YOBr in R-3m, with the lattice vectors of YOCl / MS-B86bl / average electron effective mass 1.21 m₀